Computed values

TiTaSi4 (Amm2, orthorhombic), neutral H interstitial (H_i), 30-atom simulation cell / r2SCAN / density of states within about 0.4 eV of the Fermi level: 0.391 states/eV per atom
hcp Os, substitutional Ag impurity (Ag_Os), doped with 4.17% silver and biaxially strained by +1.5% in the (0001) plane / PBE / density of states within about 0.4 eV of the Fermi level: 0.659 states/eV per atom
Ni4AuCuSn2 (R-3m), Co substituting for Ni (next to 3 Au, 1 Cu, 6 Ni and 4 Sn), 25% Co / r²SCAN+rVV10 / density of states within about 0.4 eV of the Fermi level: 0.692 states/eV per atom
TaWSe4, neutral missing Se atom (V_Se) (next to 1 Ta and 2 W) in a sheet, 36-atom simulation cell / PBE / density of states within about 0.4 eV of the Fermi level: 0.467 states/eV per atom
W4MoC5 (Cm, monoclinic), neutral missing C atom (V_C) (site 4 of 5), 30-atom simulation cell / r2SCAN / density of states within about 0.4 eV of the Fermi level: 0.227 states/eV per atom
Rh6B2Sn5 (P-62m, hexagonal), O on the B site (O_B) (site 1 of 2), substituted fraction x = 1/4 / PBEsol / density of states within about 0.4 eV of the Fermi level: 0.454 states/eV per atom
cubic Laves phase MgCu2, neutral missing Mg atom (V_Mg), 24-atom simulation cell / r2SCAN / density of states within about 0.4 eV of the Fermi level: 0.344 states/eV per atom
Ag6InSn (P4/mmm, tetragonal) / WC (remark: doubtful: the k-mesh, or the interpolation on it, may be too coarse) / density of states within about 0.4 eV of the Fermi level: 0.261 states/eV per atom
CV2 (P-3m1), neutral H interstitial, under +2.25% of biaxial strain in the (0001) plane, 27-atom cell / r2SCAN / density of states within about 0.4 eV of the Fermi level: 0.531 states/eV per atom
C54-TiSi2, neutral missing Si atom (V_Si), biaxially strained by -3% in the (010) plane, cell of 36 atoms / PBE / density of states within about 0.4 eV of the Fermi level: 0.427 states/eV per atom
TaNbC2 (P4/mmm, tetragonal) / TPSS / density of states within about 0.4 eV of the Fermi level: 0.333 states/eV per atom
Ir2Co3 (C2/m, monoclinic) / PBE / density of states within about 0.4 eV of the Fermi level: 1.275 states/eV per atom / spin polarisation near the Fermi level: -23.10 % / largest spin moment on one atom: 1.775 μB